According to MACE-MPA-0 (machine-learned potential), gamma-caesium lead iodide (-0.5% equibiaxial strain in (001)) has an E_strain of 0.128 meV atom⁻¹ and an average of the two in-plane principal stresses (tension taken as positive) of -0.084 GPa. At the r²SCAN+SOC level, orthorhombic Ag3Sn (-1.5% [010] uniaxial strain) shows an E_strain of 1.019 meV atom⁻¹ and a uniaxial normal stress (compression negative) of -1.277 GPa. According to MACE-MPA-0 (machine-learned potential), 3C-SiC [F-43m] (+1% biaxial strain in the (111) plane) has an E_strain of 3.704 meV atom⁻¹ and an average of the two in-plane principal stresses (tension taken as positive) of 5.543 GPa. According to rVV10, CuC2NH2Br [P-1] (+2.4% biaxial strain in the (010) plane) has an E_strain of 0.852 meV atom⁻¹ and an average of the two in-plane principal stresses (tension taken as positive) of 0.400 GPa. At the r²SCAN+D3(BJ) level, zirconium(IV) sulfide (ZrS2) [P63mc, No. 186] (-4.5% equibiaxial strain in (0001)) shows an E_strain of 53.54 meV atom⁻¹ and an average of the two in-plane principal stresses (tension taken as positive) of -8.838 GPa. According to PBEsol+D3, Cs2GeP2 [Ibam] (-3.6% biaxial strain in the (100) plane) has an E_strain of 15.54 meV atom⁻¹ and an average of the two in-plane principal stresses (tension taken as positive) of -2.220 GPa. At the WC level, zinc blende cadmium selenide (-1% [110] uniaxial strain) shows an E_strain of 0.396 meV atom⁻¹ and a uniaxial normal stress (compression negative) of -0.444 GPa. According to N12, LiScSn2O6 [R3] (+1.2% uniaxial strain along [0001]) has an E_strain of 0.810 meV atom⁻¹ and a uniaxial normal stress (compression negative) of 2.233 GPa. At the HSE06 level, full-Heusler Co2MnGa (biaxially strained by +2% in the (111) plane, cell otherwise fixed) (remark: doubtful) shows an E_strain of 9.124 meV atom⁻¹ and an average of the two in-plane principal stresses (tension taken as positive) of 5.142 GPa. At the PBEsol level, vacancy-ordered double perovskite rubidium hexabromostannate (+1.5% equibiaxial strain in (001)) shows an E_strain of 0.695 meV atom⁻¹ and an average of the two in-plane principal stresses (tension taken as positive) of 0.236 GPa. According to PBEsol, ScGa2AlN4 [Cmmm] (+3% biaxial strain in the (010) plane, other dimensions held) has an E_strain of 23.78 meV atom⁻¹ and an average of the two in-plane principal stresses (tension taken as positive) of 12.70 GPa. According to GFN1-xTB (tight binding), GeBi2Te4 [R-3m, No. 166] (-1% [0001] uniaxial strain) has an E_strain of 0.282 meV atom⁻¹ and a uniaxial normal stress (compression negative) of -0.268 GPa. According to HSE06, In4Al2NSbAs4 [Pm, No. 6] (+0.5% [100] uniaxial strain) has an E_strain of 0.176 meV atom⁻¹ and a uniaxial normal stress (compression negative) of 0.434 GPa. At the GFN1-xTB (tight binding) level, cooperite (platinum monosulfide) (-4.5% equibiaxial strain in (100)) shows an E_strain of 41.19 meV atom⁻¹ and an average of the two in-plane principal stresses (tension taken as positive) of -8.153 GPa. According to r²SCAN+D3(BJ), bismuth sulfide bromide (BiSBr) [P21/m, No. 11] (-1.6% equibiaxial strain in (100)) has an E_strain of 1.817 meV atom⁻¹ and an average of the two in-plane principal stresses (tension taken as positive) of -0.611 GPa. At the PBEsol level, niobium metal (Nb) [Fddd, No. 70] (+1.5% equibiaxial strain in (010)) (remark: doubtful) shows an E_strain of 4.343 meV atom⁻¹.